Calculations on a pair of neutral He and Ti atoms in vacuum (lowest state identified, spin-unrestricted SCF) with scalar-relativistic r²SCAN yield a net unpaired electron count at an internuclear distance of 2 Å of 4, a net unpaired electron count at an internuclear distance of 2.2 Å of 4 and a net unpaired electron count at an internuclear distance of 2.4 Å of 4. With scalar-relativistic r²SCAN, we obtain for a pair of neutral Mn and Cd atoms in vacuum (lowest-energy state found, ratio of the interatomic potential to the unscreened nuclear repulsion) (remark: not checked against measurements) a Coulomb screening factor for atoms 0.7 Å apart of 0.0236, a Coulomb screening factor for atoms 0.8 Å apart of 0.0160, a Coulomb screening factor for atoms 0.9 Å apart of 0.0113, a Coulomb screening factor for atoms 1 Å apart of 0.00818, a Coulomb screening factor for atoms 1.1 Å apart of 0.00601 and a Coulomb screening factor for atoms 1.2 Å apart of 0.00441. Calculations on interstitial O in amorphous In-Ga-O with an In/Ga atomic ratio of 1/5 (defect charge -1, two Ga–O bonds of 1.91 and 2.01 Å and one In–O bond of 2.15 Å) with r²SCAN (remark: a learned potential made the glass) yield a Bader charge on that O atom of -1.07 e. With rev-vdW-DF2//r²SCAN+rVV10, we obtain for H2 adsorbed on pristine Cu(110) (A = 1.08 nm² per cell) (remark: this method missed its lab check on desorption) an adsorption energy of the intact molecule, negative when bound of -0.02 eV. With harmonic free energies on r²SCAN+rVV10//rev-vdW-DF2, we obtain for I adlayer on the mixed Si/Ti-terminated Ti5Si3(0001) surface (in-plane cell area 1.44 nm²) (remark: not checked against measurements; rough, and ignores reactions) a θ_eq at 200 °C and 10 Pa I2 of 6.3 per nm², a θ_eq at 300 °C and 10 Pa I2 of 6.3 per nm² and a θ_eq at 400 °C and 10 Pa I2 of 6.3 per nm². With r²SCAN, we obtain for Zr substituting for Ni at the Σ9 (221)[1-10] symmetric tilt grain boundary in CsCl-type NiAl (coverage of 1 Zr per 0.25 nm² of grain boundary, strained in tension perpendicular to the boundary at 0 K without Poisson contraction, 56-site bicrystal supercell with a smallest lateral dimension of 4.0 Å and boundaries separated by 14 Å) (remark: not checked against measurements; a lower structure of the boundary may exist) an ideal tensile strength change vs. pristine GB of -29.4 %. Calculations on a C atom (in a molecule with no bond to the surface; bonded to H, 2 C and Ru; C-C 1.41 to 1.42 Å, C-Ru 2.22 Å; one of 6 alike) of intact adsorbed (benzene)(1,3-cyclohexadiene)ruthenium on (101) face of alpha-cristobalite SiO2 carrying 4.9 hydroxyls per square nanometre as single silanols (coverage 0.61 × 10¹⁴ cm⁻²) with r²SCAN on r²SCAN+rVV10 geometries yield a C Bader charge (ground state) of -0.09 e, an atoms-in-molecules (AIM) charge on C with the core vacancy present and its charge counted of -1.24 e, a Bader electron gain ΔN of the adsorbate in response to core ionization (overestimates the transferred charge) of 0.06 and a peak-to-peak variation of the initial-state carbon 1s shift among like atoms of 0.23 eV. With r²SCAN-D4//ωB97X-D3(BJ), we obtain for the gas-phase dissociative ionization e⁻ + MgCl(NEt2) → MgCl + NEt2⁺ (rearranged) + 2 e⁻ (remark: not checked against measurements) a thermodynamic threshold energy at 0 K of 8.01 eV. With ωB97M-V//PBE0-D3(BJ), we obtain for the gas-phase reaction WOF4 → WOF3 + F a reaction enthalpy at 298 K of 528.2 kJ/mol. With PBEsol ΔSCF on r²SCAN+rVV10 geometries, we obtain for a C atom (bonded to 3 H and N; one of 8 alike) of intact adsorbed Zr(NMe2)4 on bare Ru(0001) surface (coverage 0.99 × 10¹⁴ cm⁻²) (remark: its lab check passed, but had no case like this) a binding energy of the C 1s photoemission line (zero at the Fermi level, calibrated using one measured line) of 285.35 eV. Calculations on the gas-phase dissociative electron attachment e⁻ + SbH2(OiPr) → SbH2 + OiPr⁻ with r²SCAN-D4//ωB97X-D3(BJ) (remark: not checked against measurements) yield a thermodynamic threshold energy at 0 K of 0.89 eV. With HSE06, we obtain for Zn on Y's site in YAG (Y3Al5O12) (space group Ia-3d) a nearest-neighbour distance d_NN of Zn (neighbour: O), charge +2 of 2.02 Å, an off-centre displacement of the Zn atom at charge +2 of 0.61 Å, a nearest-neighbour distance d_NN of Zn (neighbour: O), charge +1 of 2.03 Å, an off-centre displacement of the Zn atom at charge +1 of 0.62 Å, a nearest-neighbour distance d_NN of Zn (neighbour: O), charge 0 of 2.07 Å and an off-centre displacement of the Zn atom at charge 0 of 0.53 Å. Calculations on Chevrel-phase LuMo6Se8 with r²SCAN yield a hexagonal lattice constant a of 9.499 Å and a c_hex of 11.728 Å. With RPBE//rev-vdW-DF2, we obtain for the dissociation step *CH3NH2 → *CH3 + *NH2 on the (111) facet of Mo (remark: not checked against measurements) a ΔE_rxn (species adsorbed separately) of -0.71 eV. Calculations on the reaction P-O + NH3 → P-NH2 + H-O of one molecule with one P-O bond in PSG with a cation fraction P/(P + Si) of 1/9 (model Si32P4O74) (transition state of attack on P bonded to 4 O at one representative 1.55 Å bond, leaving O bonded to 1 P and 1 Si, 147° bond angle at that O) with r²SCAN+rVV10 (remark: the glass is a bond-switching model) yield an imaginary vibrational frequency with the remaining glass atoms frozen of 280 cm^-1, a P–O distance (attacked atom to leaving atom) of 2.41 Å, a distance between the attacked P and the N of the molecule of 1.74 Å, an internuclear distance r from the transferred H to the N of the attacking molecule of 1.10 Å and an O···H distance (leaving atom to transferred atom) of 1.49 Å. With HSE06-D3(BJ)//r²SCAN+rVV10, we obtain for the reaction N-H* + Ru(tmm)(CO)3 → N-Ru(CO)3(tmm·H)* (Ru(tmm)(CO)3 = tricarbonyl(trimethylenemethane)ruthenium) at a full inhibitor layer of dichlorodimethylsilane (bound by SiMe2Cl2 + H* → SiC2H6Cl* + HCl; 2.6 per nm²) on amorphous Si3N4 film surface with NH2 and NH site densities of 4.3 and 4.3 nm⁻², respectively (A = 1.16 nm² per cell) (remark: not checked against measurements; from a constrained structure, not a true saddle; its edge-sharing tetrahedra may be unusually reactive; one patch of a glass that a learned potential made; the slab has a lower form) a transition-state energy relative to the separated reactants of 2.15 eV, an activation barrier from the adsorbed state of 2.73 eV and a change in transition-state energy on inhibition, inhibited minus uninhibited, most favourable site on each surface of 1.79 eV. Calculations on the SiF3-OSiH3 + OH⁻ + N(CH3)4⁺ reaction (aqueous, Si-O cleavage, SiO2 cluster model) (3 additional explicit water molecules, 1 M preassociated etchant, associative pathway) with LC-ωPBE-D3(BJ)/SMD//B3LYP-D4 (remark: this method missed its lab check) yield a ΔG‡ at 25 °C (maximum rise in G from the reactants or any prior minimum) of 68.0 kJ/mol and a log10 k (Eyring, per bond, k in s⁻¹, 25 °C, 1 M preassociated etchant) of 0.9. Calculations on gaseous TeBr2 (name: tellurium dibromide) with ωB97X-D3(BJ) yield a harmonic normal-mode frequency no. 1 of 3 counted from the lowest of 88 cm^-1, a harmonic normal-mode frequency no. 2 of 3 counted from the lowest of 280 cm^-1 and a harmonic normal-mode frequency no. 3 of 3 counted from the lowest of 285 cm^-1. With ωB97M(2) with measured sublimation enthalpies and rev-vdW-DF2's formation energy of the solid, we obtain for the reaction IrH(PF3)4(g) + SiCl4(g) + 3/2 H2(g) → IrSi(s) + 4 PF3(g) + 4 HCl(g) (remark: the same calculation in ωB97M-V missed its lab check) a reaction enthalpy ΔH at T = 298 K of 4.70 eV. Calculations on an O atom (neighbours Zn at 1.89 Å (which has 5 O), Ga at 1.92 Å (4 O), Zn at 1.97 Å (4 O), In at 2.45 Å (6 O); 3.93 Å from the defect) at an O vacancy (charge +2; the missing O was bonded to 2 In, 1 Ga and 1 Zn; nearest metals In at 2.2 Å, Ga at 2.3 Å, In at 2.3 Å, Zn at 2.9 Å and Zn at 3.4 Å) in In-Ga-Zn oxide (amorphous, 2:1:3 metal atomic ratio) with LAK ΔSCF on r²SCAN geometries (remark: not checked against measurements; a learned potential made the glass; includes a lasting rearrangement of the glass; without the cell's charged background, about 0.2 eV higher per unit of positive charge) yield a core-electron binding energy shift ΔCEBE of O 1s from the O mean in the defect-free film of 0.21 eV. Calculations on Pd2Si (space group P-62m) (0.2 at.% excess Pd) with RPBE + transition-state theory with r²SCAN vibrations (remark: the same calculation in r2SCAN missed its lab check on diffusion in compounds; the vibrations may not be converged with the k-points; the crystal distorts easily, so it may depend on the cell; may be far off, as the crystal is nearly unstable; a lower path may exist) yield a log10 D of Pd (D in cm²/s, net transport, not tracer) at 100 °C, perpendicular to the c axis of -11.7, a log10 D of Pd (D in cm²/s, net transport, not tracer) at 300 °C, perpendicular to the c axis of -9.9 and a log10 D of Pd (D in cm²/s, net transport, not tracer) at 400 °C, perpendicular to the c axis of -9.4. Calculations on an initially bare α-Al2O3(0001) slab carrying 0.7 adsorbed HBr per nm² (surface area of 1.37 nm² per cell) with r²SCAN+rVV10 (remark: from a provisional projection) yield an avg. ICOHP (O–Al back bonds, intact), before modification, surface O binding 1 added H of -5.83 eV and a ⟨ICOHP⟩ of intact O–Al backbonds, after modification, surface O with 1 added H of -4.02 eV. Calculations on an O atom (bonded to 1 In, 1 Ga and 1 Zn at 1.83 to 2.19 Å) in In-Ga-Zn oxide (amorphous, 1:3:2 metal atomic ratio) (no defects, quench #4) with LAK on r²SCAN geometries (remark: such values missed their lab check; a learned potential made the glass) yield a C_Q (e²qQ/h) of ¹⁷O of 4.16 MHz. With r²SCAN+rVV10, we obtain for one Au atom on suspended monolayer 1H-MoS2 where the two S atoms of one column are both exchanged for O (remark: this method missed its lab check) a saddle-point energy for permeation relative to the free atom of 4.53 eV, a transition-state energy of through-layer migration, bulk gold as reference of 8.35 eV and an energy relative to an adatom on the pristine sheet at the transition state for passing through of 5.57 eV. With transition-state theory on optB88-vdW//r²SCAN+rVV10, we obtain for H2O adsorbed on a full inhibitor layer of butylphosphonic acid (bound by BuPO3H2 + OH* → PC4H10O3* + H2O; 5.6 per nm²) on Cu native-oxide surrogate, Cu2O(100) with 5.6 bridging OH per square nanometer (A = 1.43 nm² per cell) (remark: r2SCAN+rVV10 missed its lab check on layers' densities and losses) an Arrhenius parameter E_a of molecular desorption at 250 °C of 0.05 eV, a common logarithm of k_des in s⁻¹ for the molecularly adsorbed species leaving intact at 150 °C of 12.9, a common logarithm of k_des in s⁻¹ for the molecularly adsorbed species leaving intact at 250 °C of 13.0, a common logarithm of k_des in s⁻¹ for the molecularly adsorbed species leaving intact at 350 °C of 13.1 and a common logarithm of k_des in s⁻¹ for the molecularly adsorbed species leaving intact at 450 °C of 13.1. With scalar-relativistic CCSD(T), we obtain for a pair of neutral O and Rb atoms in vacuum (lowest-energy electronic solution found, head-on encounter, energy as E_CM) (remark: not checked against measurements) a distance of closest approach r_0 at E = 1 eV of 1.594 Å, a distance of closest approach r_0 at E = 3 eV of 1.487 Å, a distance of closest approach r_0 at E = 10 eV of 1.284 Å, a distance of closest approach r_0 at E = 30 eV of 1.073 Å, a distance of closest approach r_0 at E = 100 eV of 0.847 Å and a distance of closest approach r_0 at E = 300 eV of 0.640 Å. Calculations on an interstitial magnesium atom in ordered AlSb0.5As0.5 (space group P-4m2) (atomically ordered alloy, each species in equilibrium with its pure elemental phase) with rev-vdW-DF2 with HSE06 band edges (remark: a lower state may be missing; not checked against measurements) yield a defect formation energy with E_F halfway between the VBM and CBM of 0.79 eV and a favored charge state for the Fermi level at the gap center of 2 e. Calculations on an O vacancy in amorphous In-Ga oxide (In:Ga = 2:1) (180-atom sample no. 5) with HSE06 (relaxed in HSE06) (remark: a learned potential made the glass; not checked against measurements; corrected for the glass's own relaxation) yield an E_m (long-range, from the deepest site), q = +2 of 1.01 eV. With CCSD(T)//PBE0-D3(BJ), we obtain for the gas-phase reaction Hf(NMe2)3(SH) → Hf(NMe2)3 + SH (remark: not checked against measurements) a bond dissociation enthalpy at 298 K of 421.4 kJ/mol. Calculations on the gas-phase dissociative electron attachment e⁻ + BCl3(NCMe) → BCl2(NCMe) + Cl⁻ (NCMe: acetonitrile) with PBE0-D3(BJ)//ωB97X-D3(BJ) (remark: not checked against measurements) yield a thermodynamic threshold energy at 0 K of -0.04 eV. Calculations on the gas-phase dissociative ionization e⁻ + PMe2 → PMe⁺ + CH3 + 2 e⁻ with r²SCAN-D4//ωB97X-D3(BJ) (remark: not checked against measurements) yield a thermodynamic threshold energy at 0 K of 11.68 eV. With TASK on r²SCAN geometries, we obtain for the F-43m GaAs host with oxygen incorporated at 3.7% of the arsenic lattice positions (8.1×10²⁰ cm⁻³) (non-SOC calculation, ordered array of neutral impurities, host at its undoped r2SCAN lattice constants) (remark: not checked against measurements) a L-valley energy relative to the conduction band minimum in the undoped host of 0.337 eV.